When silver replacing zinc in LiZn3 (P6_3/mmc, No. 194) (with 8.33% silver) is calculated with r²SCAN (remark: doubtful: the k-mesh, or the interpolation on it, may be too coarse), the DOS near EF (about ±0.4 eV) is 0.256 states/eV per atom.
We ran GGA-PBE on C54 TiSi2 (Fddd, No. 70) ((001) biaxial strain, ε∥ = +2.4%) and found that its DOS near EF (about ±0.4 eV) is 0.361 states/eV per atom.
We ran GGA-PBEsol on neutral interstitial hydrogen in YCoGa5 (P4/mmm, No. 123) (periodic cell with 28 atoms) and found that its DOS near EF (about ±0.4 eV) is 0.346 states/eV per atom.
When copper replacing cobalt (next to 4 Co, 4 Fe and 4 Ni) in MnFeCo3Ni3 (P-4m2, No. 115) (with 16.7% copper) is calculated with DFT-LDA, the DOS near EF (about ±0.4 eV) is 1.158 states/eV per atom, the spin polarisation in the vicinity of the Fermi level is -10.61 %, the net spin magnetisation per cell is 21.2 μ_B and the largest local spin magnetic moment μ_spin is 2.658 μ_B.
When zinc replacing aluminum in B2 IrAl (1 out of 16) is calculated with GGA-PBEsol, the DOS near EF (about ±0.4 eV) is 0.185 states/eV per atom.
When Zr2CS MAX phase (P63/mmc) is calculated with WC, the DOS near EF (about ±0.4 eV) is 0.240 states/eV per atom.
We ran GGA-PBEsol on a neutral H interstitial in Ti2TaNbB8 (Pmmm) (24-atom cell) and found that its DOS near EF (about ±0.4 eV) is 0.259 states/eV per atom.
When Ru substituting for Co in B2 CoAl (Pm-3m) (6.25% Ru) is calculated with GGA-PBE, the DOS near EF (about ±0.4 eV) is 0.398 states/eV per atom.